CaCu2Zn2B [#123]
functional: PBEsol
resistivity times mean free path, ρλ (in the basal plane): 12.71 10⁻¹⁶ Ω m²
resistivity times mean free path, ρλ (along c): 32.93 10⁻¹⁶ Ω m²
Poisson's ratio (Hill average): 0.276
longitudinal speed of sound in a polycrystal: 5.365 km/s
transverse speed of sound in a polycrystal: 2.985 km/s
elastic Debye temperature: 404.0 K

Pt [Fm-3m], +3% uniaxial strain along [111]
functional: r²SCAN
resistivity times mean free path, ρλ (in the basal plane): 3.510 10⁻¹⁶ Ω m²
resistivity times mean free path, ρλ (along c): 4.222 10⁻¹⁶ Ω m²
energy relative to the unstrained cell: 6.547 meV/atom
uniaxial stress, positive in tension: 5.047 GPa

BaZn2Ni [#160]
functional: r²SCAN
resistivity times mean free path, ρλ (in the basal plane): 11.30 10⁻¹⁶ Ω m²
resistivity times mean free path, ρλ (along c): 22.52 10⁻¹⁶ Ω m²

TiPd2Zn [#123]
functional: PBEsol
resistivity times mean free path, ρλ (in the basal plane): 8.422 10⁻¹⁶ Ω m²
resistivity times mean free path, ρλ (along c): 21.23 10⁻¹⁶ Ω m²